{"formula": "5-fold site of α-AlF3(01-12)", "case": "ligand transfer F* + AlCl3 → Cl* + AlFCl2, which hands Cl to a top Al atom (originally bonded to 5 F), 1.92 nm² surface cell", "xc": "r²SCAN+rVV10", "remark": "the ligand ends on another atom", "Cl-Al distance in the product between the atoms that were meant to bond [Å]": 3.81}